r2SCAN+rVV10 gives the reaction SbH3(g) → SbH2* + H* (dissociative adsorption; SbH2 goes to the Al atom and H to the As atom) at two bonded surface atoms (bare Al and bare As) on clean AlAs(110) surface (1.36 nm² cell) a length of the new Sb-Al bond in the product of 2.68 Å and a length of the new H-As bond in the product of 1.56 Å.